compound; system; method; remark; result
amorphous In-Ga-Zn oxide (In:Ga:Zn = 1:3:6); O atom (bonded to 1 In, 1 Ga and 1 Zn at 1.85 to 2.11 Å), defect-free, quenched sample 8; r2SCAN meta-GGA; "such values missed their lab check; a learned potential made the glass"; "¹⁷O quadrupole coupling C_Q (eQV_zz/h) 3.27 MHz; electric field gradient asymmetry parameter 0.53"
Br segregated at the Σ9 (114)[1-10] symmetric tilt grain boundary in bcc Mo; solute at the Mo site with the most free volume, 1 atom per 0.84 nm²; r2SCAN meta-GGA; this method missed its lab check; solute binding energy relative to a substitutional site in bulk Mo, negative if bound -1.84 eV
B on Si's site near the interface of Si4O5N2 on Si(001); 7.7 Å into the Si from interface 1; r2SCAN meta-GGA; "one site in one model; shallow levels aren't counted"; thermodynamically stable charge state across the entire band gap of Si -1 e
gas-phase ligand exchange Sc(Me-amd)Cp2 + AlCl3 → Sc(Me-amd)CpCl + AlCpCl2; Me-amd: N,N'-dimethylacetamidinate; collision-limit rate theory on PW6B95-D3(BJ)//ωB97X-D3(BJ); "not checked against measurements; no saddle was found, and the real rate may be far lower; the pair may be trapped as a complex"; "log10 rate constant (upper bound, cm3 molecule-1 s-1, 100 °C, high-P limit) -10.6; log10 rate constant (upper bound, cm3 molecule-1 s-1, 200 °C, high-P limit) -10.1; log10 rate constant (upper bound, cm3 molecule-1 s-1, 300 °C, high-P limit) -9.8; log10 rate constant (upper bound, cm3 molecule-1 s-1, 400 °C, high-P limit) -9.7"